DFT results

tetradymite-type Bi₂Te₂Se (space group R3̄m, No. 166), -3% uniaxial strain along [1-100]; r²SCAN+D3(BJ)-ATM; strain energy 5.544 meV per atom; uniaxial stress σ (positive in tension) -1.743 GPa
Zn₄Mg₃S₅Se₂ (space group R3m, No. 160), +3.6% shear strain between [0001] and [11-20]; DFT (PBEsol); strain energy 1.411 meV per atom; τ 0.580 GPa
CrB-type CaSi, -3% uniaxial strain along [100]; SevenNet-0 (machine-learned potential); strain energy 4.348 meV per atom; uniaxial stress σ (positive in tension) -1.884 GPa
Ag₂MgSiSe₄ (space group I4̄2m, No. 121), +3% uniaxial strain along [001]; r²SCAN+SOC; strain energy 2.336 meV per atom; uniaxial stress σ (positive in tension) 1.028 GPa
H2HgNCl (space group Pmma), +0.5% uniaxial strain along [010]; SCAN+rVV10; strain energy 0.197 meV per atom; uniaxial stress σ (positive in tension) 0.128 GPa
SrTe (space group P6₃/mmc, No. 194), +1.2% uniaxial strain along [11-20]; DFT (PBEsol); strain energy 0.654 meV per atom; uniaxial stress σ (positive in tension) 0.489 GPa
wurtz-stannite CdCu₂SiS₄, -0.75% uniaxial strain along [010]; r2SCAN meta-GGA; strain energy 0.274 meV per atom; uniaxial stress σ (positive in tension) -0.615 GPa
rock salt NaBr, +2.25% shear strain between [110] and [001]; PET-OMAD-S (machine-learned potential); strain energy 0.387 meV per atom; τ 0.212 GPa
Mo₆Ta₂TiZr (space group Amm2, No. 38), -1.5% biaxial strain in the (001) plane, other dimensions held; EAM (force field); strain energy 12.33 meV per atom; mean in-plane stress σ_∥ (positive = tensile) -8.222 GPa
SiGe₃ (space group R3m, No. 160), +3% biaxial strain in the (0001) plane, other dimensions held; r²SCAN+rVV10; strain energy 23.69 meV per atom; mean in-plane stress σ_∥ (positive = tensile) 5.383 GPa
GaNaAs (space group C2/m, No. 12), +2.25% shear strain between [001] and [010]; DFT (PBEsol); strain energy 0.410 meV per atom; τ 0.258 GPa
GaCo₃Sc₂ (space group R3̄m, No. 166), +0.5% uniaxial strain along [1-100]; PET-OMat-S (machine-learned potential); strain energy 0.141 meV per atom; uniaxial stress σ (positive in tension) 0.655 GPa